First-principles data

DFT (r2SCAN) run on Fe5Pd (Cmme) (remark: the magnetic order is undecided) finished: max. atomic moment = 3.03 μB, magnetisation μ_0M = 2.16 T, modulus of the electron spin polarization P(E_F) = 59 %, energy gain of the FM state over the most stable alternative spin configuration = 0.0 meV per magnetic atom
r2SCAN+U run on MnF2 (P63mc) finished: max. atomic moment = 4.29 μB, magnetisation μ_0M = 0.00 T, energy gain of the FM state over the most stable alternative spin configuration = -0.5 meV per magnetic atom; vs experiment: MnF2 (rutile, P42/mnm): ordered moment 4.98 μB (for Mn, extrapolated to 0 K)
DFT (r2SCAN) run on tetragonal Ti₂FeN (P4/nmm) finished: max. atomic moment = 2.54 μB, magnetisation μ_0M = 0.15 T, modulus of the electron spin polarization P(E_F) = 8 %, energy gain of the FM state over the most stable alternative spin configuration = 5 meV per magnetic atom
r2SCAN+U run on monoclinic Ni₂TaO₄ (P2/m) finished: max. atomic moment = 1.68 μB, magnetisation μ_0M = 0.00 T, energy gain of the FM state over the most stable alternative spin configuration = -4 meV per magnetic atom
DFT (r2SCAN) run on monoclinic BaNi₂Fe₂N₄ (P2₁/m) (remark: the magnetic order is undecided) finished: max. atomic moment = 2.57 μB, magnetisation μ_0M = 0.04 T, modulus of the electron spin polarization P(E_F) = 6 %
DFT (r2SCAN) run on tetragonal BaN₂ (P4₂/mnm) finished: max. atomic moment = 0.24 μB, magnetisation μ_0M = 0.00 T, energy gain of the FM state over the most stable alternative spin configuration = -35.5 meV per magnetic atom
r2SCAN+rVV10 run on orthorhombic CrP (Pnma) finished: max. atomic moment = 2.27 μB, magnetisation μ_0M = 0.00 T, modulus of the electron spin polarization P(E_F) = 0.00 %, energy gain of the FM state over the most stable alternative spin configuration = -74.3 meV per magnetic atom
hybrid DFT (HSE06) run on antipovite (Cu₅O₂(PO₄)₂) finished: max. atomic moment = 0.76 μB, magnetisation μ_0M = 0.00 T, energy gain of the FM state over the most stable alternative spin configuration = -7 meV per magnetic atom
DFT (r2SCAN) run on In3O5 (P-1) finished: max. atomic moment = 0.57 μB, magnetisation μ_0M = 0.00 T, energy gain of the FM state over the most stable alternative spin configuration = -5 meV per magnetic atom
DFT (r2SCAN) run on NiPd11Tl4H3 (Pmmm) (remark: the magnetic order is undecided) finished: max. atomic moment = 0.73 μB, magnetisation μ_0M = 0.03 T, modulus of the electron spin polarization P(E_F) = 40 %, energy gain of the FM state over the most stable alternative spin configuration = 1.1 meV per magnetic atom
r2SCAN+U+rVV10 run on FeSeF7 (R3m) (remark: the magnetic order is undecided) finished: max. atomic moment = 4.02 μB, magnetisation μ_0M = 0.12 T, energy gain of the FM state over the most stable alternative spin configuration = -63 meV per magnetic atom
r2SCAN+U run on triclinic Mo₃O₅ (P-1) finished: max. atomic moment = 0.72 μB, magnetisation μ_0M = 0.00 T
r2SCAN+rVV10 run on orthorhombic Fe₃TaSe₅ (Pmm2) finished: max. atomic moment = 3.28 μB, magnetisation μ_0M = 0.00 T, modulus of the electron spin polarization P(E_F) = 0.00 %, energy gain of the FM state over the most stable alternative spin configuration = -198 meV per magnetic atom
r2SCAN+U run on tetragonal AuCrF₃ (P4/nmm) (remark: the magnetic order is undecided) finished: max. atomic moment = 2.26 μB, magnetisation μ_0M = 0.00 T, modulus of the electron spin polarization P(E_F) = 0.00 %, energy gain of the FM state over the most stable alternative spin configuration = -1 meV per magnetic atom
r2SCAN+rVV10 run on orthorhombic Ti₂V₃P₅ (Cmcm) finished: max. atomic moment = 1.18 μB, magnetisation μ_0M = 0.00 T, modulus of the electron spin polarization P(E_F) = 0.00 %
DFT (r2SCAN) run on monoclinic BiRhRuO₆ (Cc) finished: max. atomic moment = 1.19 μB, magnetisation μ_0M = 0.00 T, modulus of the electron spin polarization P(E_F) = 0.00 %, energy gain of the FM state over the most stable alternative spin configuration = -115 meV per magnetic atom
DFT (r2SCAN) run on rhombohedral LuFe₂CrO₆ (R3) finished: max. atomic moment = 3.77 μB, magnetisation μ_0M = 0.33 T, energy gain of the FM state over the most stable alternative spin configuration = -228 meV per magnetic atom
DFT (r2SCAN) run on monoclinic Cd₃InCr₈AsSe₃S₁₂ (Pm) finished: max. atomic moment = 2.86 μB, energy gain of the FM state over the most stable alternative spin configuration = 8 meV per magnetic atom
r2SCAN+U run on tetragonal Na₄Li₂Co₂O₅ (P4₂/mnm) finished: max. atomic moment = 2.28 μB, magnetisation μ_0M = 0.00 T, energy gain of the FM state over the most stable alternative spin configuration = -104 meV per magnetic atom
r2SCAN+U run on hexagonal CuFeSc₂O₅ (P-6m2) finished: max. atomic moment = 3.76 μB, energy gain of the FM state over the most stable alternative spin configuration = -247 meV per magnetic atom
DFT (r2SCAN) run on delta-Gd₂Si₂O₇ (Pnma) (remark: the magnetic order is undecided) finished: max. atomic moment = 6.85 μB, magnetisation μ_0M = 0.00 T, energy gain of the FM state over the most stable alternative spin configuration = -1 meV per magnetic atom
DFT (r2SCAN) run on TiRu3B2 (Cm) finished: max. atomic moment = 1.26 μB, magnetisation μ_0M = 0.06 T, modulus of the electron spin polarization P(E_F) = 17 %, energy gain of the FM state over the most stable alternative spin configuration = 4 meV per magnetic atom
r2SCAN+U+rVV10 run on MnInAsO5 (P4/nmm) finished: max. atomic moment = 3.99 μB, magnetisation μ_0M = 0.00 T, energy gain of the FM state over the most stable alternative spin configuration = -17 meV per magnetic atom
r2SCAN+rVV10 run on trigonal Ni₃GeS₅ (P-3m1) finished: max. atomic moment = 1.37 μB, magnetisation μ_0M = 0.12 T
r2SCAN+rVV10 run on trigonal Al₂Sn₃N₄ (P3m1) finished: max. atomic moment = 0.17 μB, magnetisation μ_0M = 0.00 T, modulus of the electron spin polarization P(E_F) = 10 %, energy gain of the FM state over the most stable alternative spin configuration = 10 meV per magnetic atom
r2SCAN+rVV10 run on hexagonal CoPd₄Sb₂ (P6₃cm) (remark: the magnetic order is undecided) finished: max. atomic moment = 1.89 μB, magnetisation μ_0M = 0.00 T, modulus of the electron spin polarization P(E_F) = 0.00 %, energy gain of the FM state over the most stable alternative spin configuration = -3 meV per magnetic atom
DFT (r2SCAN) run on monoclinic ZrMo₂O₆ (P2₁/c) finished: max. atomic moment = 0.40 μB, magnetisation μ_0M = 0.00 T
DFT (r2SCAN) run on monoclinic Cu₂TiO₄ (C2/c) finished: max. atomic moment = 0.58 μB, magnetisation μ_0M = 0.00 T, energy gain of the FM state over the most stable alternative spin configuration = -76 meV per magnetic atom
DFT (r2SCAN) run on Cu2PdGeO5 (P-1) finished: max. atomic moment = 0.61 μB, magnetisation μ_0M = 0.00 T, energy gain of the FM state over the most stable alternative spin configuration = -41 meV per magnetic atom
DFT (r2SCAN) run on Y4Co19Ir (Amm2) finished: max. atomic moment = 1.96 μB, magnetisation μ_0M = 1.09 T, modulus of the electron spin polarization P(E_F) = 67 %, energy gain of the FM state over the most stable alternative spin configuration = 42 meV per magnetic atom
r2SCAN+rVV10 run on Mn3ZrS5 (C2/m) finished: max. atomic moment = 4.24 μB, magnetisation μ_0M = 0.00 T, energy gain of the FM state over the most stable alternative spin configuration = -78 meV per magnetic atom
r2SCAN+U+rVV10 run on triclinic CrSnSeO₄ (P1) finished: max. atomic moment = 2.39 μB, magnetisation μ_0M = 0.07 T, energy gain of the FM state over the most stable alternative spin configuration = -36 meV per magnetic atom